## Ru (P6<sub>3</sub>/mmc, hexagonal), isolated [2-1-10] nanowire with a diameter of 0.94 nm, made, 14 atoms per repeat
RPBE on rescaled r²SCAN geometries results
remark: this method missed its lab check on elements' work functions
work function: 4.45 eV

## RuSi (Pm-3m, cubic), isolated [110] nanowire with a diameter of 0.55 nm, made, 8 atoms per repeat, as Ru4Si4
PBEsol on rescaled r²SCAN geometries results
remark: this method missed its lab check on elements' work functions
work function: 4.42 eV

## O/RhSi(011) with Si termination (MnP-type, b < a < c setting), 1.58 nm² cell
rev-vdW-DF2 results
remark: the surface itself rearranges; at best metastable in rev-vdW-DF2; lies above a mixture of thinner and denser layers in rev-vdW-DF2; may be far too high, as forms that rebuild the surface were set aside
work function (12.6 per nm²): 6.52 eV
mean Bader charge per adsorbate (12.6 per nm²): -1.42 e

## NiSi (Pnma, orthorhombic), unsupported (010) film with a thickness of 1.84 nm, made, 11 atomic layers, with 3.5 F atoms/nm² adsorbed in an ordered layer on the top face
r2SCAN meta-GGA results
remark: this method missed its lab check on elements' work functions
work function (mean of the top and bottom faces): 5.09 eV

## Si-terminated HfSi(210) (unit cell with b < c < a) with an adsorbed layer of SiH<sub>3</sub>, 1.07 nm² cell
rev-vdW-DF2 results
work function (3.7 per nm²): 4.45 eV
mean Bader charge per adsorbate (3.7 per nm²): -0.44 e
work function (4.7 per nm²): 4.64 eV
mean Bader charge per adsorbate (4.7 per nm²): -0.38 e
work function (5.6 per nm²): 4.77 eV
mean Bader charge per adsorbate (5.6 per nm²): -0.39 e

## NiAl (Pm-3m, cubic), unsupported (111) film with a thickness of 1.07 nm, made, 13 atomic layers, both faces Al-terminated, with 7.1 O atoms/nm² adsorbed in an ordered layer on the top face
PBEsol on rescaled r²SCAN geometries results
remark: this method missed its lab check on elements' work functions
work function (mean of the top and bottom faces): 4.09 eV

## atomic nitrogen adsorbed as a layer on Mo(111), 1.2 nm² cell
rev-vdW-DF2 results
remark: the surface itself rearranges
work function (17.5 per nm²): 6.54 eV
mean Bader charge per adsorbate (17.5 per nm²): -1.15 e
work function (19.1 per nm²): 6.90 eV
mean Bader charge per adsorbate (19.1 per nm²): -1.14 e
work function (20.0 per nm²): 6.84 eV
mean Bader charge per adsorbate (20.0 per nm²): -1.13 e

## pseudomorphic Cu overlayer on fcc Co(111), 3 monolayers
r²SCAN+rVV10 results
work function: 5.00 eV
shortest distance from the first layer to substrate Co: 2.53 Å
Bader charge per atom of the first layer: -0.02 e
magnitude of the top layer's Hirshfeld spin moment per atom: 0.01 μB
top layer's d-band centre relative to the Fermi level: -2.68 eV

## H/W(110) with 10.6 H atoms nm⁻² adsorbed on the originally clean surface, 0.85 nm² cell
rev-vdW-DF2//r²SCAN+rVV10 results
remark: r2SCAN+rVV10 missed its lab check on level shifts
work function: 4.74 eV
change in work function from the unmodified surface: -0.26 eV

## Co (P6<sub>3</sub>/mmc, hexagonal), isolated [2-1-10] nanowire with a diameter of 0.46 nm, made, 4 atoms per repeat
RPBE on rescaled PBEsol geometries results
remark: this method missed its lab check on elements' work functions
work function: 4.07 eV

## clean TiN (100) facet, inhibitor layer of trimethoxy(propyl)silane (bound by Si(nPr)(OMe)3 → SiC5H13O2* + CH3O*), 1.78 nm² cell, 0.6 molecules per nm²
r²SCAN+rVV10 results
remark: its electronic state is in doubt
work function: 2.40 eV

## NiSi<sub>2</sub> (Fm-3m, cubic), unsupported (111) film with a thickness of 1.24 nm, made, 12 atomic layers, both faces Si-terminated and cut 0.78 Å above the next Ni layer, with 8 H atoms/nm² adsorbed in an ordered layer on the top face
PBEsol on rescaled r²SCAN geometries results
remark: this method missed its lab check on elements' work functions
work function (mean of the top and bottom faces): 4.58 eV

## CuAl<sub>2</sub> (I4/mcm, tetragonal), unsupported (110) film with a thickness of 0.99 nm, made, 9 atomic layers, both faces Al-terminated and cut 1.35 Å above the next Al layer, with 4.9 F atoms/nm² adsorbed in an ordered layer on the top face
r2SCAN meta-GGA results
remark: this method missed its lab check on elements' work functions
work function (mean of the top and bottom faces): 4.38 eV

## adlayer of acac on the Al/Sc-terminated Al<sub>3</sub>Sc(111) surface, 1.16 nm² cell, acac: acetylacetonate
rev-vdW-DF2 results
remark: at best metastable in rev-vdW-DF2; a forced packing, past saturation
work function (5.2 per nm²): 2.96 eV
mean Bader charge per adsorbate (5.2 per nm²): -1.55 e

## NO adlayer on the Si-terminated C54 TiSi<sub>2</sub>(111) surface, 1.36 nm² cell
rev-vdW-DF2 results
remark: the surface itself rearranges; at best metastable in rev-vdW-DF2; lies above a mixture of thinner and denser layers in rev-vdW-DF2
work function (7.3 per nm²): 5.59 eV
mean Bader charge per adsorbate (7.3 per nm²): -1.94 e

## RuAl (Pm-3m, cubic), unsupported (110) film with a thickness of 1.9 nm, made, 9 atomic layers, with 7.9 O atoms/nm² adsorbed in an ordered layer on the top face
RPBE on rescaled r²SCAN geometries results
remark: this method missed its lab check on elements' work functions
work function (mean of the top and bottom faces): 5.08 eV

## Cu (Fm-3m, cubic), unsupported (110) film with a thickness of 0.25 nm, made, 2 atomic layers
r2SCAN meta-GGA results
remark: this method missed its lab check on elements' work functions
work function: 4.31 eV

## adsorbate layer of C<sub>6</sub>H<sub>6</sub> on Mo<sub>5</sub>Si<sub>3</sub>(110) with Si termination, 1.01 nm² cell
rev-vdW-DF2 results
work function (1.0 per nm²): 4.55 eV
mean Bader charge per adsorbate (1.0 per nm²): 0.01 e
work function (2.0 per nm²): 4.21 eV
mean Bader charge per adsorbate (2.0 per nm²): -0.72 e
work function (3.0 per nm²): 4.22 eV
mean Bader charge per adsorbate (3.0 per nm²): -0.49 e

## an adlayer of atomic O on Si-terminated Mo3Si(110), 1.35 nm² cell
rev-vdW-DF2 results
remark: the surface itself rearranges; lies above a mixture of thinner and denser layers in rev-vdW-DF2
work function (17.7 per nm²): 5.92 eV
mean Bader charge per adsorbate (17.7 per nm²): -1.35 e

## one Zr atom on free-standing graphene with a single C vacancy whose 3 rim atoms are replaced by N, where it lands, in a periodic sheet of 71 atoms
r²SCAN+rVV10 results
work function (on the atom's side): 3.42 eV

## CN overlayer on IrAl(110) with both Al and Ir exposed, 1.02 nm² cell
rev-vdW-DF2 results
work function (7.8 per nm²): 7.23 eV
mean Bader charge per adsorbate (7.8 per nm²): -0.76 e
work function (11.7 per nm²): 8.77 eV
mean Bader charge per adsorbate (11.7 per nm²): -0.53 e

## Ru lattice-matched in-plane to an Cu(100) substrate, 3 monolayers
r²SCAN+rVV10 results
work function: 5.11 eV
shortest distance from the first layer to substrate Cu: 2.65 Å
Bader charge per atom of the first layer: -0.03 e
magnitude of the top layer's Hirshfeld spin moment per atom: 0.00 μB
top layer's d-band centre relative to the Fermi level: -1.65 eV

## adsorbate layer of NO on TaSi<sub>2</sub>(10-12) with Si termination, 1.53 nm² cell
rev-vdW-DF2 results
remark: the surface itself rearranges; at best metastable in rev-vdW-DF2
work function (5.2 per nm²): 5.55 eV
mean Bader charge per adsorbate (5.2 per nm²): -1.74 e
work function (6.5 per nm²): 5.98 eV
mean Bader charge per adsorbate (6.5 per nm²): -1.84 e
work function (9.2 per nm²): 5.97 eV
mean Bader charge per adsorbate (9.2 per nm²): -1.66 e

## H/Al(100) with 18.9 H atoms nm⁻² adsorbed on the originally clean surface, 1.27 nm² cell
RPBE//r²SCAN+rVV10 results
remark: r2SCAN+rVV10 missed its lab check on level shifts
work function: 4.09 eV
change in work function from the unmodified surface: -0.15 eV